Q: What does r²SCAN+rVV10 give for tricarbonyl(1,3-cyclohexadiene)ruthenium adsorbed on amorphous Si2N2O with 1.7 NH2, 3.4 OH and 3.4 NH per nm² (coverage 0.85 per nm², intact) (remark: one small patch, and a learned potential made the glass; the surface is metastable, as it has a lower form)?
A: The deformation energy of the surface is 0.04 eV, the deformation energy of the adsorbate is 0.01 eV, the interaction energy of the deformed adsorbate and surface is -0.85 eV and the nonlocal dispersion term of the adsorption energy is -0.49 eV.